First-principles data

Q: What does r²SCAN give for Ge1 O5 Sc2 in #15?
A: The electronic permittivity by r2SCAN is 3.67.